DFT results

We ran r2SCAN+rVV10 on K2AgHgCl6 (P21/c) and found that its max. atomic moment is 0.35 Bohr magnetons, its magnetisation μ0M is 0.00 T and its min(E_non-FM) − EFM is -12 meV per magnetic atom.

When CuF2 (P42/n) is calculated with PBEsol, the bandwidth W of the frontier d states is 2.65 eV, the t_max (frontier d bands) is 0.307 eV, the dimensionality of the strong-hopping network is 3 and the spread of the on-site energies of the frontier d orbitals is 1.14 eV.

When InTaS3I (P-1) is calculated with r2SCAN+rVV10, the average volume per atom is 35.0 Å3/atom.

We ran PBE on UNb3B6 (Amm2) and found that its density ρ is 8.06 g/cm³, its formation energy ΔEcp relative to the most competing phases is 506 meV per atom, its crystal binding energy relative to isolated atoms is 6.71 eV per atom and its DOS at EF is 0.55 per eV per atom.

We ran r²SCAN on Sr3Co2O7 (I4/mmm) and found that its density ρ is 5.67 g/cm³, its crystal binding energy relative to isolated atoms is 5.04 eV per atom and its DOS at EF is 0.39 per eV per atom.

When CsTlSn2Po6 (P1) is calculated with r²SCAN, the formation energy from the elements is -0.29 eV per atom.

When CoCrO4 (cobaltous chromate) (Cmcm) is calculated with r²SCAN, the calculated Eg^dir is 0.89 eV.

We ran r²SCAN on ScNi2B2 (I4/mmm) and found that its density ρ is 6.05 g/cm³, its formation energy ΔEcp relative to the most competing phases is 17 meV per atom, its crystal binding energy relative to isolated atoms is 5.75 eV per atom and its DOS at EF is 0.60 per eV per atom.

We ran HSE06 on Li2Ba2WO6 (R-3m) and found that its calculated VBM–CBM gap is 4.53 eV.

We ran r²SCAN on Li2B2O3F2 (Ccc2) and found that its magnetic moment per atom is 0.00 μB per atom.

When NiMn2Se3 (P63/mcm) is calculated with r²SCAN, the max. atomic moment is 4.32 Bohr magnetons, the magnetisation μ0M is 0.00 T and the min(E_non-FM) − EFM is -6 meV per magnetic atom.

When HgAl2O4 (Fd-3m) is calculated with PBE, the magnetic moment per atom is 0.00 μB per atom.